First-principles data

| compound | space group | system | theory | remark | VBM depth below vacuum [eV] |
|---|---|---|---|---|---|
| ReCr2O6 | P42/mnm | (101) surface, 8.0 Å film | DFT-HSE06 | - | 5.37 |
| AgBi2Se3Cl | P21/m | (010) face, film thickness 4.1 Å | DFT-HSE06 | - | 5.92 |
| AcFBrI | - | neutral I-on-Br antisite in a sheet, 36-atom cell | DFT-PBEsol | doubtful | 6.66 |
| BaVAs2O8 | C2/m | (100) face, film thickness 4.1 Å | DFT-HSE06 | - | 7.25 |
| Ge2STe | P21/m | (010) face, film thickness 4.0 Å | DFT-HSE06 | - | 4.95 |
| KAt | Fm-3m | (110) surface, 12.7 Å film | WC | - | 5.09 |
| SrBeSbH | P3m1 | (11-20) face, film thickness 12.6 Å | r2SCAN+D3(BJ)-ATM | - | 4.37 |
| lanthanum tantalate | I41/a | (001) face, film thickness 5.7 Å | DFT-r2SCAN | - | 6.93 |
| SiGe2N4 | P21/m | (010) face, film thickness 4.5 Å | DFT-PBEsol | - | 6.05 |
| ZrS2Br2 | C2/m | two-dimensional crystal, 1 layer thick | HSE06+D3 | - | 6.82 |
| KHSe3 | P-1 | (001) face, film thickness 6.3 Å | DFT-r2SCAN | - | 5.17 |
| Sb6S4Se2Te3 | Cm | sheet, 1 layer | HLE17 | doubtful | 6.40 |
| silicon monotelluride | Cmc21 | two-dimensional crystal, 1 layer thick | SCAN+rVV10 | - | 4.60 |
| Li4BaAs2 | R-3m | (11-20) face, film thickness 11.1 Å | rev-vdW-DF2 | - | 3.85 |
| Ba2ThCu2S5 | C2/m | (010) face, film thickness 8.1 Å | DFT-r2SCAN | - | 3.98 |
| double perovskite MgLa2ZrO6 | - | (010) face, film thickness 8.6 Å | WC | - | 5.41 |